Calculated properties

* Pca2₁ Hf0.5Zr0.5O2 with Ca on 3.12% and Ta on 6.25% of the cation sites, unstressed, a single quasi-random Zr15Hf14Ta2CaO64 supercell, uniform P reversal in which polar and spacer layers trade places: r²SCAN+rVV10 mean anion–cation relative displacement 0.575 Å, effective anion charge averaged over the switching path -1.96 e
* yttrium-doped HfO2 in the polar Pca2_1 phase, Y on 6.25% of cation sites with compensating V_O on 1.56% of O sites, (001) thin film, in-plane biaxial strain 0%, one Hf30Y2O63 quasirandom supercell, homogeneous ferroelectric switching along the polar/spacer layer-exchange path: r²SCAN+rVV10 mean anion–cation relative displacement 0.536 Å, effective anion charge averaged over the switching path -1.95 e